amorphous In-Ga oxide (In:Ga = 1:5), Ga atom (bonded to 4 O; 3.86 Å from the defect) at an O vacancy holding one H (charge +1; as H on metal; the missing O was bonded to 3 Ga; nearest metals Ga at 1.5 Å, Ga at 1.9 Å, Ga at 3.4 Å, Ga at 3.6 Å and Ga at 3.6 Å) | LAK on r2SCAN geometries (remark: such values missed their lab check; a learned potential made the glass; includes a lasting rearrangement of the glass) | C_Q(⁷¹Ga) 23.0 MHz
perovskite cell of 8 BaZrO3 units with co-substitution of 1 Ba by Na and 1 O by F, lowest arrangement found, stress-free, space group Amm2, pseudocubic axes a ≤ b ≤ c | PBEsol on r2SCAN+rVV10 geometries (remark: this method missed its lab check) | ε_∞ along a 4.81 | electronic dielectric constant ε_∞ along b 4.81 | optical permittivity ε_∞ along c 4.68
reaction of SiH2(OH)-SiH3 (a silicon cluster model) with H3O⁺ in water that hydrolyzes the Si–Si bond, 3 further explicit waters, etchant at 1 mol/L, an alternative to the lowest path found, associative path | LC-ωPBE-D3(BJ)/SMD//B3LYP-D4 (remark: this method missed its lab check; probably too high, as the hydronium must stay beside the bond) | Gibbs free energy barrier at 25 °C (largest rise from the reactants or any preceding minimum) 172.5 kJ/mol
reaction Al(CH3)3* → Al(CH3)2* + CH3* on Al/Ir-terminated IrAl(110) precovered with 9.8 F per nm², 1.02 nm² cell | RPBE//rev-vdW-DF2 (remark: the surface itself rearranges; the layer rearranges into a higher form than its reference, and a lower one may exist; an adsorbed state may be short-lived; it may split as it lands; the layer has a lower arrangement that the search missed; the search may have missed a lower arrangement of the layer; may include a further rebuilding of the surface; an earlier saddle may be higher) | energy barrier for the surface reaction from the adsorbed initial state 0.15 eV
Ga7AlAs8 (space group F-43m, cubic), B substituting for As, an ordered alloy, on the 16e site with 4 Ga neighbours at a mean 2.46 Å | r2SCAN | Q_Bader(B), q = 0 -0.67 e | Q_Bader(B), q = -2 -0.71 e
Pt (space group Fm-3m), I migration by the interstitial mechanism, on the way I takes a site of Pt and pushes that atom out | r2SCAN (remark: not checked against measurements; run without spin, though r2SCAN would give the crystal moments; the small cell strains the interstitial, raising its energy; the small cell strains the saddle, raising its energy) | migration barrier for 3D diffusion without ZPE correction 0.49 eV | E_m (3D diffusion, with ZPE) 0.48 eV
Ti segregant at the N-terminated Ir(111)/WC-type TaN(0001) coincidence interface, one solute atom per 1.02 nm², matched at 16:13 surface cells, rotated by 13.9°, TaN strained by 2.7% and 2.7% | PBEsol (remark: not checked against measurements; an idealized interface, with no sites tried inside the TaN) | lowest segregation energy, referenced to a substitutional site in bulk Ir (negative values favour segregation) -1.42 eV
hydroxylated monoclinic HfO2(001), with 7.6 bridging OH per nm², after adding 7.6 HF per nm², one impact of a neutral 50 eV Ar atom, incident along the normal, aimed at a point 0.1 Å from the highest Hf atom, on a line that passes 0.70 Å from F at the top and 1.99 Å from H at the top, slab at 0 K, depths below the host's highest atom, negative above it | r2SCAN molecular dynamics (remark: one trajectory, not a mean) | distance between the projectile and the closest atom at time 0.8 fs 3.23 angstrom | distance between the projectile and the closest atom at time 5 fs 2.60 angstrom | distance between the projectile and the closest atom at time 9.2 fs 2.00 angstrom | distance between the projectile and the closest atom at time 13.4 fs 1.52 angstrom | distance between the projectile and the closest atom at time 16.1 fs 1.42 angstrom | distance between the projectile and the closest atom at time 19.1 fs 1.57 angstrom
Ti substituting for Mo at the (211) twin boundary in C11b MoSi2, one solute atom per 0.85 nm² | PBEsol (remark: not checked against measurements) | E_seg at the most stable segregation site, relative to a substitutional site in bulk MoSi2 (negative if bound) -0.52 eV
amorphous In-Ga-Zn oxide (In:Ga:Zn = 2:3:1), O atom (bonded to 1 In and 2 Ga at 1.84 to 2.10 Å) (the higher in coupling of 2 such), defect-free, quenched sample 4 | r2SCAN with semicore states (remark: such values missed their lab check; a learned potential made the glass) | nuclear quadrupole coupling constant C_Q of ¹⁷O 4.62 MHz
SiN:H (Si-rich, amorphous, H content 13 at.%, model Si52N56H16), reaction Si-H + NH3 → Si-NH2 + H2 of one molecule with one Si-H bond, at one 1.48 Å bond picked as typical, with the attacked Si bonded to H at 1.48, N at 1.75, N at 1.76 and Si at 2.25 Å, and the leaving H to 1 Si | transition-state theory on r2SCAN+rVV10 (remark: not checked against measurements; the glass is a bond-switching model; no tunnelling or back reaction) | log10 of the pre-exponential factor in s⁻¹ at 900 °C, including the zero-point contribution 12.6
a single Hf adatom at an A step (with a square microfacet) of Hf(0001) | transition-state theory on PBEsol (remark: the same calculation in r2SCAN+rVV10 missed its lab check on barriers; the search for paths was incomplete) | jump rate per path over the step edge to the lower terrace at 25 °C 9.2e-19 s⁻¹ | jump rate per path over the step edge to the lower terrace at 100 °C 1.1e-12 s⁻¹ | jump rate per path over the step edge to the lower terrace at 250 °C 8.5e-06 s⁻¹ | jump rate per path over the step edge to the lower terrace at 400 °C 0.058 s⁻¹
a-InGaZnO (In:Ga:Zn = 1:2:1), O atom (neighbours Ga at 1.82 Å (which has 4 O), In at 2.11 Å (5 O), In at 2.18 Å (5 O); 3.09 Å from the defect) at an O vacancy (charge 0; the missing O was bonded to 2 In and 1 Ga; nearest metals Zn at 1.5 Å, Ga at 1.8 Å, In at 2.2 Å, In at 2.4 Å and In at 3.7 Å), 1 eV broadening, energy scale calibrated to ZnO's measured peak | r2SCAN with half a core hole (remark: such values missed their lab check; a learned potential made the glass) | E_onset (O K-edge, σ = 0.25 Mb) 531.80 eV | O K-edge XAS centroid (528–548 eV) 538.43 eV | X-ray absorption peak energy E_p (O K edge, 1st of 2 peaks) 533.4 eV | O K-edge absorption peak energy (2nd of 2 peaks) 537.0 eV
tetragonal barium titanate (space group P4mm, tetragonal), Ar interstitial | r2SCAN (remark: the perfect host is probably unstable at 0 K; the guest may have taken a host atom's site; this charge state isn't settled) | shortest Ar–O bond length, q = +3 2.35 angstrom
zero-bias MIM junction of FE Hf0.5Zr0.5O2(001) (Pca2_1) with W(110) on both sides, 8 cation planes thick, ordered alloy, bcc W strained to fit the film, abrupt single-domain model, polarization counted from cubic fluorite, with V in place of all the outermost cations and 1/2 O added for each outermost cation at its top interface, polarized away from the top interface | r2SCAN+rVV10 (remark: not checked against measurements; sensitive to spin) | out-of-plane internal field E_int in the film (positive if parallel to the polarization) -0.1 MV/cm
a-InGaZnO (In:Ga:Zn = 3:2:1), In atom (bonded to 5 O and 1 H; to 5 O without the defect; 2.15 Å from the defect) at an O vacancy holding one H (charge -1; as H on metal; the missing O was bonded to 1 In and 2 Ga; nearest metals Ga at 1.8 Å, In at 2.4 Å, Ga at 2.8 Å, In at 3.4 Å and Ga at 3.5 Å) | LAK on r2SCAN geometries (remark: such values missed their lab check, which had only other elements; a learned potential made the glass; it may ionize in a larger cell; metals trap two of the electrons, and in HSE06 such forms are almost never as stable as charge +1) | C_Q(¹¹⁵In) 228 MHz
single Co adatom on the Cu(111) surface alloy with 25 at.% Cr in the outermost layer | RPBE (remark: the same calculation in r2SCAN+rVV10 missed its lab check on metal adatoms; functionals disagree on its spin; the added element's arrangement is assumed) | adsorption energy relative to the free atom (negative = bound) -2.555 eV
oxygen vacancy in amorphous In–Ga–Zn–O (In:Ga:Zn = 2:1:2), mean over sites | HISS + transition-state theory with r2SCAN prefactors (remark: a learned potential made the glass; not checked against measurements) | log10 of the vacancy hop rate (s⁻¹), lowest-barrier hop, charge state +2, 100 °C 3.7 | log10 of the vacancy hop rate (s⁻¹), lowest-barrier hop, charge state +2, 250 °C 6.4
bare TiN(100), C atom (in C3H10NSi; bonded to 3 H and Si; one of 3 alike) of the adsorbed product of the step SiMe3(NHSiMe3) → SiMe3* + NHSiMe3*, coverage 0.86 per nm² | RPBE ΔSCF on r2SCAN+rVV10 geometries (remark: not checked against measurements; the program warned about the relaxation's electronic state; the product may have lower forms; the hole is probably overscreened in this small cell; a charge-transfer final state, so the main line may lie higher) | core-level C 1s binding-energy shift (relative to C bonded to 3 H and Si in gaseous SiMe3(NHSiMe3), after adding the adsorbate-free surface's work function) -1.55 eV
bare W(110) slab, surface W atom (bonded to H and 10 W, and to C of the adsorbate; level with the adsorbate-free surface's top heavy atom; one of 5 alike) beside the adsorbed product of the step AlMe* → Al* + Me* (earlier: AlMe3 monomer dissociates at its bond to Me, then the fragment gives Me to the face), coverage 0.88 per nm² | PBEsol ΔSCF on r2SCAN+rVV10 geometries (remark: its lab check passed, but had no case like this; the product may have lower forms) | BE(W 4f7/2) relative to the Fermi edge with single-line experimental calibration 31.24 eV | tungsten 4f7/2 core-electron binding energy shift (ΔCEBE) from the same level in the substrate -0.15 eV
AlH(CH3)2Cl* + NiCl* → AlH(CH3)Cl* + Ni(CH3)Cl* step on the (10-11) surface of Ni2Al3 with Al termination | r2SCAN+rVV10//rev-vdW-DF2 (remark: the same calculation in rev-vdW-DF2 missed its lab check) | E_a relative to separately adsorbed reactants 0.71 eV
In-Zn-O in the amorphous phase (In:Zn at. ratio 1:3), O atom (bonded to 4 Zn; 3.94 Å from the defect) at an O vacancy (charge +2; the missing O was bonded to 4 Zn; nearest metals Zn at 2.2 Å, Zn at 2.4 Å, Zn at 2.5 Å, Zn at 2.8 Å and Zn at 3.5 Å) | r2SCAN (remark: not checked against measurements; a learned potential made the glass; without the cell's charged background, about 0.2 eV higher per unit of positive charge; with the core hole its sign may differ) | initial-state chemical shift of the O 1s binding energy from its mean in the defect-free film 0.20 eV | O 1s binding energy shift without final-state effects, relative to the same atom in the absence of the defect 0.19 eV
gaseous MnEt(CO)5⁺, doublet, cation of: pentacarbonyl(ethyl)manganese | ωB97X-D3(BJ) | min. Hirshfeld spin pop., single carbonyl ligand -0.02 | maximum Hirshfeld spin on an individual carbonyl ligand 0.04
bare AlAs(110), reaction InCH3(g) → InCH3* (adsorption of a growth species), 1.36 nm² cell | HSE06-D3(BJ)//r2SCAN+rVV10 (remark: not checked against measurements) | energy of adsorption (negative = bound) -2.05 eV
TiC (titanium carbide) (space group Fm-3m, cubic), La substituting for Ti, rich limits set by the pure elements or spontaneous vacancies, ignoring other compounds | RPBE on r2SCAN geometries (remark: not checked against measurements) | La impurity formation energy in the Ti-rich limit, referenced to bulk La 5.57 eV | La impurity formation energy in the C-rich limit, referenced to bulk La 5.07 eV
Ga-Zn-O in the amorphous phase (Ga:Zn at. ratio 1:1), O atom (bonded to 2 Ga and 1 Zn; 2.90 Å from the defect) at an O vacancy holding one H (charge +1; as H on metal; the missing O was bonded to 2 Ga and 1 Zn; nearest metals Zn at 1.9 Å, Ga at 2.0 Å, Ga at 3.1 Å, Zn at 3.3 Å and Zn at 3.5 Å) | LAK on r2SCAN geometries (remark: such values missed their lab check; a learned potential made the glass) | nuclear quadrupole coupling constant C_Q of ¹⁷O 4.97 MHz
zinc-blende gallium arsenide, defect pair of O substituting for As and N substituting for As, charge +1, Cs symmetry, local vibrational mode: the 2nd highest of 6 | r2SCAN | harmonic wavenumber shift Δν for ¹⁵N-for-¹⁴N substitution at the defect's nitrogen atom -13.8 cm^-1
a-Sc2O3, one Ne atom | PBE0-D3(BJ) on r2SCAN+rVV10 geometries (remark: not checked against measurements; a learned potential made the glass) | insertion energy at the most favorable site (from the gas phase, negative when bound, median across 5 cells) 0.99 eV
Co (space group Fm-3m), C-O pair (interstitial C and interstitial O), 108-site supercell, 2.58 Å apart, sharing 2 host neighbours, C beside 6 Co, O beside 6 Co, antiparallel moments | RPBE on rescaled r2SCAN geometries (remark: not checked against measurements) | binding energy (positive for attraction) -0.138 eV
alpha-cristobalite SiO2 (101) surface carrying 4.9 × 10¹⁴ single silanols/cm², band of the umbrella of CH3 bonded to Ga (2 modes per cell) at the reacting site after the step O-SiMe3* + GaMe3 → O-GaMe2* + SiMe4 (earlier: SiMe3(NMe2) binds at O-H and loses NMe2 as HNMe2), 1.6 nm² cell | PBEsol (remark: such values missed their lab check in r2SCAN+rVV10; the product may have lower forms) | harmonic vibrational frequency (intensity-weighted average) 1177 cm^-1
NH2O⁻ attack on the Si–H bond of SiH-H at an edge site of a 10-atom Si cage cluster terminated with H as on Si(100), in aqueous solution, 3 further explicit waters, etchant at 1 mol/L, associative path | LC-ωPBE-D3(BJ)/SMD//B3LYP-D4 (remark: this method missed its lab check; the change with temperature is unreliable) | log10 of the Eyring rate constant per bond (s⁻¹) at 80 °C and 1 M etchant 1.3
adsorbate-free Ta(110) surface, ordered monolayer of the amine C10H6F17N (R-NH2 → RNH2*, R = 1H,1H,2H,2H-perfluorodecyl), 2.61 molecules per nm², 1 per cell | optB88-vdW on rev-vdW-DF2 geometries (remark: this kind of calculation missed its lab check; such changes were mostly too negative; noisy by about 0.05 eV) | Φ_coated − Φ_uncoated -1.39 eV